DFT results

Formula; Symmetry; Theory; Result
VTeS; P3m1; r2SCAN+rVV10; absolute value of the spin moment μS at the V site (SOC included) 1.39 Bohr magnetons
GdAtBr2; C2/m; r2SCAN+rVV10; absolute value of the spin moment μS at the Gd site (SOC included) 6.95 Bohr magnetons
CoCrTe₄; No. 10; r2SCAN+rVV10; "absolute value of the spin moment μS at the Co site (SOC included) 0.21 Bohr magnetons; absolute value of the spin moment μS at the Cr site (SOC included) 2.99 Bohr magnetons"
Tl₂Cu(SeO₄)₂·6H₂O; No. 14; r²SCAN; "absolute value of the spin moment μS at the Cu site (SOC included) 0.75 Bohr magnetons; net spin magnetisation including spin-orbit coupling 1.00 μB per formula unit"
LaCmO₂Br₂; No. 99; r2SCAN+rVV10; absolute local spin moment on curium including SOC 6.21 Bohr magnetons
NiIr₃O₆; No. 10; r²SCAN; "absolute value of the spin moment μS at the Ni site (SOC included) 1.57 Bohr magnetons; net spin magnetisation including spin-orbit coupling 1.66 μB per formula unit"
Cr₂Se₂IBr; No. 25; r2SCAN+rVV10; "absolute value of the spin moment μS at the Cr site (SOC included) 2.92 Bohr magnetons; absolute value of the spin moment μS at the Se site (SOC included) 0.15 Bohr magnetons; net spin magnetisation including spin-orbit coupling 6.01 μB per formula unit"
L12 MnPt3; Pm-3m; r²SCAN; "absolute value of the spin moment μS at the Mn site (SOC included) 4.04 Bohr magnetons; absolute value of the spin moment μS at the Pt site (SOC included) 0.19 Bohr magnetons; net spin magnetisation including spin-orbit coupling 4.54 μB per formula unit"
LiPu₃Br₈; No. 166; r2SCAN+rVV10; "absolute value of the spin moment μS at the Pu site (SOC included) 5.12 Bohr magnetons; net spin magnetisation including spin-orbit coupling 16.58 μB per formula unit"
Gd2BiO2; I4/mmm; r²SCAN; absolute value of the spin moment μS at the Gd site (SOC included) 6.82 Bohr magnetons
BiMnSnO₆; No. 102; r²SCAN; absolute value of the spin moment μS at the Mn site (SOC included) 2.39 Bohr magnetons
CoMnTe; Cmcm; r2SCAN+rVV10; "absolute value of the spin moment μS at the Co site (SOC included) 0.89 Bohr magnetons; absolute value of the spin moment μS at the Mn site (SOC included) 3.46 Bohr magnetons"
PuHBrCl; No. 160; r2SCAN+rVV10; absolute value of the spin moment μS at the Pu site (SOC included) 4.10 Bohr magnetons
CrSbTe4; C2/m; r2SCAN+rVV10; absolute value of the spin moment μS at the Cr site (SOC included) 3.08 Bohr magnetons
KHgCoCl₆; No. 5; r2SCAN+U+rVV10; absolute value of the spin moment μS at the Co site (SOC included) 2.84 Bohr magnetons
L10 FePt; -; r²SCAN; "absolute value of the spin moment μS at the Fe site (SOC included) 3.28 Bohr magnetons; absolute value of the spin moment μS at the Pt site (SOC included) 0.39 Bohr magnetons; net spin magnetisation including spin-orbit coupling 3.54 μB per formula unit"
NpGeBr6; C2/m; r2SCAN+rVV10; absolute value of the spin moment μS at the Np site (SOC included) 2.83 Bohr magnetons
CrSbS₄; No. 12; r2SCAN+rVV10; absolute value of the spin moment μS at the Cr site (SOC included) 2.67 Bohr magnetons
Gd₂SnI₂; No. 164; r2SCAN+rVV10; absolute value of the spin moment μS at the Gd site (SOC included) 7.07 Bohr magnetons
VWTe4; Cm; r2SCAN+rVV10; absolute value of the spin moment μS at the V site (SOC included) 0.66 Bohr magnetons
CuTa2O6; P42/mnm; r²SCAN; "absolute value of the spin moment μS at the Cu site (SOC included) 0.72 Bohr magnetons; net spin magnetisation including spin-orbit coupling 1.00 μB per formula unit"
ordered UOI₀.₅Br₀.₅; No. 99; r2SCAN+rVV10; absolute value of the spin moment μS at the U site (SOC included) 2.17 Bohr magnetons
VWO₄; No. 65; r²SCAN; "absolute value of the spin moment μS at the V site (SOC included) 1.50 Bohr magnetons; net spin magnetisation including spin-orbit coupling 2.17 μB per formula unit"
FeWTe₂; No. 156; r2SCAN+rVV10; absolute value of the spin moment μS at the Fe site (SOC included) 0.36 Bohr magnetons